| compound | system | theory | remark | result |
|---|---|---|---|---|
| bare TiN(100) | dicarbonyl(methylcyclopentadienyl)(nitrosyl)molybdenum adsorbed on a full inhibitor layer of acetic acid (bound by AcOH → C2H3O2* + ½ H2; 5.6 per nm²), less one molecule per cell,, 1.78 nm² cell | transition-state theory on r2SCAN+rVV10 | not checked against measurements; its electronic state is in doubt; with estimated vibrations | Arrhenius activation energy of molecular desorption (250 °C) 1.32 eV; log10 of the prefactor of molecular desorption in s⁻¹ (250 °C) 20.5; log10 of the rate constant of molecular desorption in s⁻¹ (150 °C) 4.8; log10 of the rate constant of molecular desorption in s⁻¹ (250 °C) 7.8; log10 of the rate constant of molecular desorption in s⁻¹ (350 °C) 9.8 |
| amorphous SiO2 surface bearing 4.1 OH groups per nm² | HfCl4 adsorbed on a full inhibitor layer of bis(dimethylamino)dimethylsilane (bound by SiMe2(NMe2)2 + H* → SiC4H12N* + C2H7N; 2.1 per nm²), less one molecule per cell,, 1.45 nm² cell | transition-state theory on r2SCAN+rVV10 | not checked against measurements; one patch of a glass that a learned potential made; the reference layer relaxed to a lower form; the slab has a lower form; with estimated vibrations | Arrhenius activation energy of molecular desorption (250 °C) 1.17 eV; log10 of the prefactor of molecular desorption in s⁻¹ (250 °C) 18.0; log10 of the rate constant of molecular desorption in s⁻¹ (150 °C) 4.1; log10 of the rate constant of molecular desorption in s⁻¹ (250 °C) 6.8; log10 of the rate constant of molecular desorption in s⁻¹ (350 °C) 8.5 |
| bare Cu(111) | butanoic acid adsorbed, 0.88 nm² cell | transition-state theory on optB88-vdW//r2SCAN+rVV10 | not checked against measurements | Arrhenius activation energy of molecular desorption (250 °C) 0.61 eV; log10 of the rate constant of molecular desorption in s⁻¹ (150 °C) 9.5; log10 of the rate constant of molecular desorption in s⁻¹ (250 °C) 10.9; log10 of the rate constant of molecular desorption in s⁻¹ (350 °C) 11.9; log10 of the rate constant of molecular desorption in s⁻¹ (450 °C) 12.5 |
| clean tungsten (110) surface | HfI4 adsorbed on a full inhibitor layer of 3-hexyne (bound by hexyne → C6H9* + ½ H2; 3.4 per nm²), less one molecule per cell,, 1.48 nm² cell | transition-state theory on optB88-vdW//r2SCAN+rVV10 | not checked against measurements; with estimated vibrations | Arrhenius activation energy of molecular desorption (250 °C) 0.89 eV; log10 of the rate constant of molecular desorption in s⁻¹ (150 °C) 8.2; log10 of the rate constant of molecular desorption in s⁻¹ (250 °C) 10.2; log10 of the rate constant of molecular desorption in s⁻¹ (350 °C) 11.6 |
| β-Si3N4(0001) surface with OH and NH densities of 6.0 and 6.0 nm⁻², respectively | tetrakis(dimethylamido)hafnium adsorbed on a full inhibitor layer of (dimethylamino)trimethylsilane (bound by SiMe3(NMe2) + H* → SiC3H9* + C2H7N; 2.0 per nm²), less one molecule per cell,, 1.50 nm² cell | transition-state theory on rev-vdW-DF2//r2SCAN+rVV10 | not checked against measurements; the slab has a lower form; with estimated vibrations | Arrhenius activation energy of molecular desorption (250 °C) 1.04 eV; log10 of the rate constant of molecular desorption in s⁻¹ (150 °C) 7.5; log10 of the rate constant of molecular desorption in s⁻¹ (250 °C) 9.8; log10 of the rate constant of molecular desorption in s⁻¹ (350 °C) 11.4 |
| amorphous Al2O3 surface bearing 7.2 OH groups per nm² | MoCl5 adsorbed on a full inhibitor layer of methanethiol (bound by MeSH + OH* → CH3S* + H2O; 4.5 per nm²), 1.11 nm² cell | transition-state theory on HSE06-D3(BJ)//r2SCAN+rVV10 | not checked against measurements; one patch of a glass that a learned potential made; the slab has a lower form; with estimated vibrations | Arrhenius activation energy of molecular desorption (400 °C) 1.57 eV; log10 of the rate constant of molecular desorption in s⁻¹ (250 °C) 4.3; log10 of the rate constant of molecular desorption in s⁻¹ (400 °C) 7.6; log10 of the rate constant of molecular desorption in s⁻¹ (550 °C) 9.8 |
| bare Pt(111) | MoCl5 adsorbed on a full inhibitor layer of acetylacetone (enol) (bound by Hacac → C5H7O2* + ½ H2; 2.4 per nm²), 1.67 nm² cell | transition-state theory on r2SCAN+rVV10 | not checked against measurements; with estimated vibrations | Arrhenius activation energy of molecular desorption (400 °C) 1.10 eV; log10 of the prefactor of molecular desorption in s⁻¹ (400 °C) 18.2; log10 of the rate constant of molecular desorption in s⁻¹ (250 °C) 7.6; log10 of the rate constant of molecular desorption in s⁻¹ (400 °C) 10.0; log10 of the rate constant of molecular desorption in s⁻¹ (550 °C) 11.4 |
| amorphous HfO2 surface bearing 6.7 OH groups per nm² | trimethylindium adsorbed, 1.19 nm² cell | transition-state theory on optB88-vdW//r2SCAN+rVV10 | not checked against measurements; one patch of a glass that a learned potential made | Arrhenius activation energy of molecular desorption (250 °C) 1.06 eV; log10 of the rate constant of molecular desorption in s⁻¹ (150 °C) 5.7; log10 of the rate constant of molecular desorption in s⁻¹ (250 °C) 8.1; log10 of the rate constant of molecular desorption in s⁻¹ (350 °C) 9.7; log10 of the rate constant of molecular desorption in s⁻¹ (450 °C) 10.9 |
| clean cobalt (0001) surface | bis(cyclopentadienyl)cobalt adsorbed on a full inhibitor layer of aniline (bound by aniline → C6H6N* + ½ H2; 2.0 per nm²), less one molecule per cell,, 1.47 nm² cell | transition-state theory on optB88-vdW//r2SCAN+rVV10 | not checked against measurements; with estimated vibrations | Arrhenius activation energy of molecular desorption (250 °C) 1.07 eV; log10 of the rate constant of molecular desorption in s⁻¹ (150 °C) 3.7; log10 of the rate constant of molecular desorption in s⁻¹ (250 °C) 6.2; log10 of the rate constant of molecular desorption in s⁻¹ (350 °C) 7.8 |
| clean Si0.5Ge0.5(100)-p(2×2) with buckled dimers | SiHCl3 adsorbed, 1.22 nm² cell | transition-state theory on r2SCAN+rVV10 | not checked against measurements; one random arrangement of the alloy | Arrhenius activation energy of molecular desorption (250 °C) 0.34 eV; log10 of the prefactor of molecular desorption in s⁻¹ (250 °C) 16.0; log10 of the rate constant of molecular desorption in s⁻¹ (150 °C) 11.9; log10 of the rate constant of molecular desorption in s⁻¹ (250 °C) 12.7 |
| clean molybdenum (110) surface | MoCl5 adsorbed on a full inhibitor layer of trichloro(propyl)silane (bound by Si(nPr)Cl3 → SiC3H7* + 3 Cl*; 2.0 per nm²), 1.54 nm² cell | transition-state theory on rev-vdW-DF2//r2SCAN+rVV10 | not checked against measurements; the inhibitors move aside, over an unknown barrier; with estimated vibrations | Arrhenius activation energy of molecular desorption (400 °C) 1.59 eV; log10 of the rate constant of molecular desorption in s⁻¹ (250 °C) 2.7; log10 of the rate constant of molecular desorption in s⁻¹ (400 °C) 6.2; log10 of the rate constant of molecular desorption in s⁻¹ (550 °C) 8.3 |
| amorphous TiO2 surface bearing 4.1 OH groups per nm² | HfCl4 adsorbed on a full inhibitor layer of trimethoxy(propyl)silane (bound by Si(nPr)(OMe)3 + H* → SiC5H13O2* + CH4O; 2.0 per nm²), less one molecule per cell,, 1.46 nm² cell | transition-state theory on r2SCAN+rVV10 | not checked against measurements; one patch of a glass that a learned potential made; with estimated vibrations | Arrhenius activation energy of molecular desorption (250 °C) 1.83 eV; log10 of the prefactor of molecular desorption in s⁻¹ (250 °C) 17.9; log10 of the rate constant of molecular desorption in s⁻¹ (150 °C) -4.0; log10 of the rate constant of molecular desorption in s⁻¹ (250 °C) 0.2; log10 of the rate constant of molecular desorption in s⁻¹ (350 °C) 3.0 |
| clean ruthenium (0001) surface | bis(cyclopentadienyl)ruthenium adsorbed on a full inhibitor layer of 3-hexyne (bound by hexyne → C6H9* + ½ H2; 3.2 per nm²), less one molecule per cell,, 1.57 nm² cell | transition-state theory on r2SCAN+rVV10 | not checked against measurements; with estimated vibrations | Arrhenius activation energy of molecular desorption (250 °C) 0.48 eV; log10 of the prefactor of molecular desorption in s⁻¹ (250 °C) 16.3; log10 of the rate constant of molecular desorption in s⁻¹ (150 °C) 10.6; log10 of the rate constant of molecular desorption in s⁻¹ (250 °C) 11.7; log10 of the rate constant of molecular desorption in s⁻¹ (350 °C) 12.4 |
| bare C54-TiSi2(001) | MoCl5 adsorbed on a full inhibitor layer of butylphosphonic acid (bound by BuPO3H2 → PC4H10O3* + H*; 3.8 per nm²), 1.57 nm² cell | transition-state theory on rev-vdW-DF2//r2SCAN+rVV10 | not checked against measurements; each molecule is taken to wait as the bound ion; the adsorbed precursor is ionized, so this holds only at about one per cell; the slab has a lower form; with estimated vibrations | Arrhenius activation energy of molecular desorption (400 °C) 1.52 eV; log10 of the rate constant of molecular desorption in s⁻¹ (250 °C) 2.2; log10 of the rate constant of molecular desorption in s⁻¹ (400 °C) 5.5; log10 of the rate constant of molecular desorption in s⁻¹ (550 °C) 7.5 |
| hydroxylated monoclinic ZrO2(-111), with 4.5 bridging OH per nm² | tricarbonyl(trimethylenemethane)ruthenium adsorbed on a full inhibitor layer of aniline (bound by aniline + OH* → C6H6N* + H2O; 2.3 per nm²), 1.33 nm² cell | transition-state theory on HSE06-D3(BJ)//r2SCAN+rVV10 | not checked against measurements; with estimated vibrations | Arrhenius activation energy of molecular desorption (250 °C) 0.88 eV; log10 of the rate constant of molecular desorption in s⁻¹ (150 °C) 7.0; log10 of the rate constant of molecular desorption in s⁻¹ (250 °C) 9.0; log10 of the rate constant of molecular desorption in s⁻¹ (350 °C) 10.3 |
| a-MoO3 with 4.1 OH/nm² (Mo native oxide model) | HfCl4 adsorbed on a full inhibitor layer of (dimethylamino)trimethylsilane (bound by SiMe3(NMe2) + H* → SiC3H9* + C2H7N; 2.7 per nm²), 1.46 nm² cell | transition-state theory on HSE06-D3(BJ)//r2SCAN+rVV10 | not checked against measurements; one patch of a glass that a learned potential made; with estimated vibrations | Arrhenius activation energy of molecular desorption (250 °C) 0.94 eV; log10 of the rate constant of molecular desorption in s⁻¹ (150 °C) 6.6; log10 of the rate constant of molecular desorption in s⁻¹ (250 °C) 8.8; log10 of the rate constant of molecular desorption in s⁻¹ (350 °C) 10.2 |